formula & space group & case & theory & density of electronic states g(E) within roughly 0.4 eV on either side of the Fermi level [states/eV per atom] \\
\hline
monoclinic SnSi5CGe5 & Cm, no. 8 & neutral Ge on the Si site (site 5 of 5), supercell size: 36 atoms & HSE06 & 0.060 \\
trigonal Ni2AuCuSn4 & P-3m1, no. 164 & Sn-site Zn (next to 3 Cu and 3 Ni), 1-in-16 replacement & PBEsol & 0.455 \\
Ti2GaC MAX phase & P63/mmc, no. 194 & C-site P, 1-in-8 replacement & r2SCAN+D3(BJ) & 0.386 \\
tetragonal Sc2AsSe & P4/mmm, no. 123 & - & BEEF-vdW & 0.431 \\